CuNbO3 (space group No. 14), hole carriers | HSE06+SOC | thermoelectric power (TEP) at room temperature with doping of 1e+18 per cubic centimetre 711 μV K⁻¹ | thermoelectric power (TEP) at room temperature with doping of 1e+19 per cubic centimetre 513 μV K⁻¹ | thermoelectric power (TEP) at room temperature with doping of 1e+20 per cubic centimetre 316 μV K⁻¹ | thermoelectric power (TEP) at room temperature with doping of 1e+21 per cubic centimetre 135 μV K⁻¹
ordered SiTe1.5S0.5 (space group No. 8), hole carriers | r2SCAN+SOC (remark: The undoped crystal's own electrons and holes change the coefficient by 10 μV/K or more up to 10¹⁹ per cm³ at 900 K, and the second set's often at heavier doping and lower temperature too. Those values hang on the gap, and on giving electrons and holes the same relaxation time. r2SCAN usually makes a gap too narrow. HSE06 gives these bands a gap of 1.38 eV) | maximum PF/τ at room temperature 11 ×10¹⁰ W/(m K² s) | maximum PF/τ at 600 K 24 ×10¹⁰ W/(m K² s) | maximum PF/τ at 900 K 28 ×10¹⁰ W/(m K² s)